Computed values

monoclinic In4BAs2PSb2 [#8] was studied in PET-MAD-S 1.6+D3(BJ) (machine-learned potential), where its ΔHf equals -0.13 eV/atom.

Within HSE06 hybrid DFT, tetragonal lithium tetraiodoaluminate [#82] (-1.5% biaxial strain in the (100) plane, other dimensions held) is found to have a calculated minimum direct band gap of 4.935 eV, a strain energy of 0.797 meV per atom and a mean in-plane stress σ∥ (positive = tensile) of -0.205 GPa.

rhombohedral perovskite potassium niobate was studied in HSE06 hybrid DFT, where its calculated minimum direct band gap equals 4.884 eV.

tetragonal CuInSiSe4 [#82] was studied in HSE06 hybrid DFT, where its calculated minimum direct band gap equals 2.243 eV and its direction-averaged hole mass mh (harmonic mean) equals 0.428 m_0.

Within PBEsol+D3, orthorhombic ordered In0.75Al0.25P0.75As0.25 [#25] (on the lattice of Ga3AlP3As) is found to have a calculated minimum direct band gap of 1.291 eV.

Within r2SCAN meta-GGA, tetragonal HfIn2Ga [#119] (on the lattice of HfIn2Al) is found to have a mean nearest-neighbour distance of 2.936 Å and a mean distance d_avg of the 12 nearest atoms from the Ga site of 3.078 Å.

Within HSE06 hybrid DFT, tetragonal AgYSn2 [#123] is found to have a ΔHf of -0.49 eV/atom.

cubic ScPtCoIn [#216] was studied in r2SCAN meta-GGA, where its total magnetic moment per atom equals 0.29 Bohr magnetons per atom.

In the lab, CdO (fcc, Fm-3m) shows a formation enthalpy of -258.2 kJ/mol, or -1.338 eV/atom (298 K). wurtzite cadmium oxide was studied in RPA@r2SCAN, where its ΔHf equals -1.18 eV/atom.

Within HISS, TiNb2CoIr2Al6 [Cmmm] is found to have a calculated bandgap of 0.00 eV.

cubic K2HgTe [#225] was studied in rMS-RPBEl, where its calculated bandgap equals 2.10 eV.

Sr2CaAl [P4mm] was studied in vdW-DF, where its elastic tensor component C33 equals 24.70 GPa, its elastic tensor component C44 equals 14.95 GPa, its VRH Poisson's ratio equals 0.313, its longitudinal sound velocity vl (polycrystalline) equals 3.720 km s⁻¹, its transverse acoustic velocity vT in polycrystalline form equals 1.942 km s⁻¹ and its θD from the mean sound velocity equals 190.1 K.

Within HSE06 hybrid DFT, cubic ordered Si0.75Ge0.25C [#215] (remark: doubtful: it includes the strain energy of another functional's geometry) is found to have an energy of mixing ΔE_mix (reference states: SiC and GeC, both in space group F-43m) of 6.029 meV per atom.

Within DFT (PBEsol), orthorhombic Ti3Cu [#71] (remark: without LO-TO splitting) is found to have a highest phonon wavenumber at q = 0 (without LO–TO splitting) of 291 cm-1.

Within r2SCAN meta-GGA, trigonal SrFeIrSe6 [#149] is found to have a calculated bandgap of 0.00 eV.

tetragonal Pb2SnSSe2 [#107] was studied in r2SCAN meta-GGA, where its mean atomic volume equals 28.2 Å^3/atom.

Within r2SCAN meta-GGA, L21 FeCo2Ga (+2.4% biaxial strain in the (001) plane) (remark: without LO-TO splitting) is found to have a highest phonon wavenumber at q = 0 (without LO–TO splitting) of 257 cm-1.

rhombohedral SrMgInZn [#160] was studied in BEEF-vdW, where its mean atomic volume equals 28.7 Å^3/atom.

monoclinic Y2GaSi2 [#12] was studied in HSE06 hybrid DFT, where its near-Fermi-level density of states (DOS, window half-width ≈ 0.4 eV) equals 0.372 states/eV per atom and its max. Γ phonon freq. (computed cell) equals 386.1 cm-1.

Within r2SCAN meta-GGA, orthorhombic Li2TlCl3 [#71] is found to have a lowest optical-branch frequency at the BZ center (negative for an imaginary mode) of 40.76 cm-1.

rhombohedral LaCuSeTe [#166] was studied in r2SCAN meta-GGA, where its ΔHf equals -1.29 eV/atom.

tetragonal YCu2GeAs [#107] was studied in SG4, where its ΔHf equals -0.57 eV/atom.

Within DFT-LDA, cubic Mn3Rh [#221] is found to have a near-Fermi-level density of states (DOS, window half-width ≈ 0.2 eV) of 1.448 states/eV per atom and a Fermi-surface average of vF of 3.219 10⁵ m/s.

Within mTASK, Mg2TaN3 [C2/c] is found to have a direction-averaged hole mass mh (harmonic mean) of 0.586 m_0.